Simulation summary

ScAlN2 (space group Pmc21), interstitial Al by r2SCAN with HSE06 band edges (remark: further charges may be stable) → ZPL position for hole capture by a center of charge +2 3.00 eV, Franck-Condon shift dFC for capture of a hole by a center of charge +2 0.66 eV, mean phonon energy ħω for hole capture at q = +2 66 meV, Huang–Rhys factor (lower bound) for hole capture in the +2 charge state 9.9, classical barrier for nonradiative hole capture in charge state +2 2.07 eV, emission maximum assuming radiative hole capture by a center of charge +2 2.34 eV
Ga2Sr3P4 (space group C2/c, monoclinic), antisite Ga on the P sublattice, 8f site, fractional coordinates 0.12, 0.32, 0.02 by r2SCAN with HSE06 band edges → zero-phonon line for electron capture in charge state 0 1.08 eV, Franck–Condon relaxation energy on electron trapping by the 0 charge state 0.35 eV, average phonon energy for electron capture in charge state 0 22 meV, Huang–Rhys factor S (lower bound, electron capture, q = 0) 15.9, classical CC-diagram barrier to nonradiative electron trapping by a defect of charge 0 0.37 eV, peak photon energy emitted if electron capture by the 0 charge state is radiative 0.72 eV
BaGe4O9 (space group P321, trigonal), Ge interstitial by r2SCAN with HSE06 band edges (remark: further charges may be stable; The perfect crystal gains by a distortion that a defect or a carrier set off in another calculation, so it is probably unstable at 0 K, and these numbers are for the undistorted form) → zero-phonon line for electron capture in charge state +4 2.66 eV, Franck–Condon relaxation energy on electron trapping by the +4 charge state 1.46 eV, average phonon energy for electron capture in charge state +4 25 meV, Huang–Rhys factor S (lower bound, electron capture, q = +4) 58.3, classical CC-diagram barrier to nonradiative electron trapping by a defect of charge +4 0.24 eV, peak photon energy emitted if electron capture by the +4 charge state is radiative 1.19 eV
CaGeO3 perovskite (space group Pnma), N on O's site, site 8d at 0.21 0.54 0.71 by r2SCAN with HSE06 band edges → ZPL position for hole capture by a center of charge -1 2.30 eV, Franck-Condon shift dFC for capture of a hole by a center of charge -1 1.04 eV, mean phonon energy ħω for hole capture at q = -1 59 meV, Huang–Rhys factor (lower bound) for hole capture in the -1 charge state 17.7, classical barrier for nonradiative hole capture in charge state -1 0.38 eV, emission maximum assuming radiative hole capture by a center of charge -1 1.26 eV